At the r2SCAN level, Li2AlBS4 [I-4] shows a r2SCAN gap without the coupling of 3.50 eV.